DFT results

tetragonal K2ZnGeS4 in I-4, tetragonal by DD-r²SCANH with spin-orbit coupling → excess of the least direct gap over the band gap by DD-r2SCANH 0.00 eV
orthorhombic Hg3(AsO4)(BO3) in Pna21, orthorhombic by DD-r²SCANH with spin-orbit coupling → excess of the least direct gap over the band gap by DD-r2SCANH 0.11 eV